At the r²SCAN level, ziesite (Cu₂V₂O₇) shows a C46 of -9.7 GPa.

At the r²SCAN level, Pd₈Si₂Bi in C2/m, #12 shows a C46 of 1.3 GPa.